MgNiO3(001) surface [Pnma] (9.7 Å film) was studied in PBEsol, where its surface energy σ equals 1.46 J m⁻².
Within HSE06, O on the S site in MgCdZn2S4 [I-42m] (1 in 20) is found to have a substitution energy E_sub of -0.69 eV.
CdHg4SeTe4(100) surface [Imm2] (9.1 Å film) was studied in r2SCAN, where its valence band maximum below the vacuum level equals 5.25 eV.
Within PET-OMAD-S (machine-learned potential), a two-dimensional (2D) nanosheet of Hf3Ti2S4Se6 [Cm] (1 layer) (remark: doubtful: it includes the strain energy of another functional's geometry) is found to have a heat of formation of -1.32 eV atom⁻¹.
Ga2SiS [I-42d] was studied in vdW-DF-cx (remark: doubtful: it includes the strain energy of another functional's geometry), where its heat of formation equals -0.30 eV atom⁻¹.
Neutral interstitial O in RbSnBi [P6_3mc] (24-atom cell) was studied in PBEsol, where its calculated highest occupied to lowest unoccupied eigenvalue gap equals 0.000 eV.
ordered MgS0.5Se0.5 [Pmmn] was studied in PBEsol, where its heat of formation equals -1.37 eV atom⁻¹.
ZnWN2 [P6_3mc] was studied in rSCAN, where its average DOS within approximately ±0.4 eV of the Fermi level equals 0.040 states/eV per atom.